DFT results

compound  space group  functional  result
Rb<sub>2</sub>HgBr  Cmcm  r2SCAN+rVV10  absorptive part of the interband relative permittivity at 3 eV 0.52; absorptive part of the interband relative permittivity at 5 eV 1.2
AgMnP<sub>2</sub>S<sub>6</sub>  C2  HSE06 hybrid DFT  computed smallest direct gap 0.50 eV
Y<sub>2</sub>MgFeC  P4/mmm  r2SCAN meta-GGA  closest Fe–C contact distance 1.90 Å; closest Y–C contact distance 2.53 Å; closest Y–Mg contact distance 3.16 Å
orthorhombic LiTiO(PO<sub>4</sub>)  -  GW (G₀W₀@r2SCAN)  computed electronic band gap 6.07 eV
K<sub>3</sub>Pu<sub>2</sub>ZrS<sub>6</sub>  C2/m  r2SCAN+rVV10  resistivity–mean free path product along the worst axis 391 ×10⁻¹⁶ Ω m²; transport spin polarization 100 %
K<sub>2</sub>MoOCl<sub>5</sub>  I4mm  r2SCAN+U+rVV10  effective mass of electrons 4.10 m_e
BaAg2SiO4  I222  r2SCAN + SOC  r2SCAN-calculated gap including spin-orbit effects 1.05 eV
IrAlSi  Pmn2<sub>1</sub>  r2SCAN meta-GGA  L* value 71; a* -2; colour coordinate b* 0.00; CIELAB chroma 2
Sr<sub>6</sub>RhBi<sub>2</sub>  P-62m  r2SCAN+rVV10  EFG tensor eigenvalue V<sub>zz</sub> for Bi -0.86 ×10²¹ V/m²; electric field gradient asymmetry η at the bismuth nucleus 0.00; abs(C<sub>Q</sub>) for Bi 8.81 MHz; highest Bi NQR frequency 1.47 MHz
NbPt<sub>6</sub>Al  P4/mmm  r2SCAN meta-GGA  computed electronic band gap 0.00 eV
NaLiPuO<sub>3</sub>  P2<sub>1</sub>/m  r2SCAN meta-GGA  effective density of states for holes at room temperature 3e+20 cm⁻³; spacing between the uppermost valence band and the next one of like spin 0.19 eV; energy spacing ΔE between the α- and β-spin valence-band tops 2.09 eV
Hf<sub>4</sub>BN<sub>2</sub>  Cmcm  r2SCAN meta-GGA  abs(C<sub>Q</sub>) for N 0.499 MHz; highest N NQR frequency 0.419 MHz